Calculated properties

gas-phase reaction InH2(NHMe) → InH2 + NHMe; a collision-limit estimate on ωB97M(2)//PBE0-D3(BJ) (remark: not checked against measurements); log₁₀ of the upper-bound high-pressure-limit rate coefficient in s⁻¹ at 200 °C -14.7; log₁₀ of the upper-bound high-pressure-limit rate coefficient in s⁻¹ at 300 °C -9.0; log₁₀ of the upper-bound high-pressure-limit rate coefficient in s⁻¹ at 400 °C -5.0
gas-phase reaction PH2(tBu) → PH(tBu) + H; a collision-limit estimate on r²SCAN-D4//PBE0-D3(BJ) (remark: not checked against measurements); log₁₀ of the upper-bound high-pressure-limit rate coefficient in s⁻¹ at 200 °C -19.4; log₁₀ of the upper-bound high-pressure-limit rate coefficient in s⁻¹ at 300 °C -13.0; log₁₀ of the upper-bound high-pressure-limit rate coefficient in s⁻¹ at 400 °C -8.6